compound, symmetry, theory, remark, calculated band gap Eg [eV], experiment
MgGa2Te4, I-4, r²SCAN, -, 1.84, -
CdGa8O48Se16Sr3, #1, HSE, -, 5.22, -
Cu2PrSi2, #139, r²SCAN, 4f levels left out, 0.00, "band gap = 0 eV (a metal, no gap)"
Ba3HfO6Sr, #167, HSEsol, -, 4.97, -